Simulation summary

When Ge on Y's site next to a vacancy of O in cubic Y2O3 [Ia-3] (charge -2, spin 1/2, on the Y site with 6 O at a mean 2.28 Å, about C1 symmetry, nucleus: O with 4 Y at 2.19 to 2.32 Å, 3.43 Å from the atom with the most spin) is calculated with hybrid DFT (HSE06), the ¹⁷O isotropic hyperfine coupling constant is -10.1 MHz, the anisotropic ¹⁷O hyperfine coupling constant b (A∥ = a + 2b) is -2.44 MHz, the ¹⁷O quadrupole coupling constant is -0.86 MHz, the asymmetry parameter η is 0.63, the Voronoi spin population of the atom is 0.033 electrons and the spin-up minus spin-down s occupation in the atom's PAW sphere is 0.001 electrons.